Calculated properties

4H-SiC [P63mc], Re on Si's site, 4H polytype, charge +1, spin 1, on the quasi-cubic site of Si, about C3v symmetry / r2SCAN on HSE06 geometries / spin population summed over all C atoms: 0.30 electrons / spin population summed over all Re atoms: 1.37 electrons / spin population summed over all Si atoms: 0.33 electrons